Calculated properties

HSE06 ΔSCF on r²SCAN geometries run on amorphous indium gallium zinc oxide with an atomic ratio of In:Ga:Zn = 1:3:2, Ga atom (with a share of the trapped electrons; neighbours O at 1.88, 1.90 and 2.03 Å; nearest metal Zn at 2.47 Å; 1.57 Å from the defect) at an O vacancy holding one H (charge -1; as H on metal; the missing O was bonded to 1 Ga and 3 Zn; nearest metals Ga at 1.6 Å, Zn at 1.6 Å, Ga at 2.0 Å, Ga at 3.2 Å and Ga at 3.3 Å) (remark: not checked against measurements; a learned potential made the glass; it may ionize in a larger cell; metals trap two of the electrons, and in HSE06 such forms are almost never as stable as charge +1; without the cell's charged background, about 0.2 eV higher per unit of positive charge) finished: gallium 2p core-level binding energy minus its mean value in the film without defects = -0.89 eV